First-principles data

Ti8MoRh23 intermetallic (P4/mmm, tetragonal) was studied in HSE12s, where its electronic DOS in a window of about ±0.4 eV centered on the Fermi energy equals 0.554 states/eV per atom. the titanium telluride TiTe2 (P63mc, hexagonal) was studied in optPBE-vdW (remark: doubtful), where its electronic DOS in a window of about ±0.4 eV centered on the Fermi energy equals 0.535 states/eV per atom. CoGa2 intermetallic (Cmcm, orthorhombic) was studied in PBEsol, where its electronic DOS in a window of about ±0.4 eV centered on the Fermi energy equals 0.418 states/eV per atom, its G_H equals 66.72 GPa, its E_VRH equals 173.8 GPa, its isotropic Poisson ratio (VRH) equals 0.302, its polycrystalline P-wave velocity equals 5.350 km s⁻¹ and its polycrystalline shear wave velocity equals 2.848 km s⁻¹. Mg2Pd4In3 (P-3m1) was studied in r²SCAN+rVV10, where its electronic DOS in a window of about ±0.4 eV centered on the Fermi energy equals 0.352 states/eV per atom. Within PBEsol, TaRu3Si2 (P4/mmm) is found to have an electronic DOS in a window of about ±0.4 eV centered on the Fermi energy of 0.506 states/eV per atom. V substituting for Ti in Ti2NbAl9 (I4/mmm) (1 in 8) was studied in HSE06, where its electronic DOS in a window of about ±0.4 eV centered on the Fermi energy equals 0.265 states/eV per atom. Within HSE06, the neutral Ge_Si defect in ordered Sn0.5Ge0.25Si0.25 (P63mc, hexagonal) (32-site supercell) is found to have an electronic DOS in a window of about ±0.4 eV centered on the Fermi energy of 0.146 states/eV per atom. Bi3SeS3 (P21/m) was studied in HSE06, where its electronic DOS in a window of about ±0.4 eV centered on the Fermi energy equals 0.208 states/eV per atom. Within rVV10, Pd3Nb6S17Br (Cm, monoclinic) is found to have an electronic DOS in a window of about ±0.4 eV centered on the Fermi energy of 0.199 states/eV per atom. Within PBEsol, the neutral V_Ag defect (site 1 of 3) in BaAg12 intermetallic (C2/m, monoclinic) (26-site supercell) is found to have an electronic DOS in a window of about ±0.4 eV centered on the Fermi energy of 0.284 states/eV per atom. the tantalum vanadium nitride Ta8VN9 (Cc, monoclinic) (middle impurity pair) was studied in HSEsol, where its electronic DOS in a window of about ±0.4 eV centered on the Fermi energy equals 0.032 states/eV per atom. Within LDA, Fe substituting for Co (site 6 of 6) in Co3Pd2 (P3m1) (16.7% Fe) is found to have an electronic DOS in a window of about ±0.4 eV centered on the Fermi energy of 1.002 states/eV per atom, a DOS spin polarization near E_F of -49.46 %, a net magnetic moment of the simulation cell (spin only) of 12.51 Bohr magnetons and a largest atomic spin magnetic moment of 2.846 Bohr magnetons.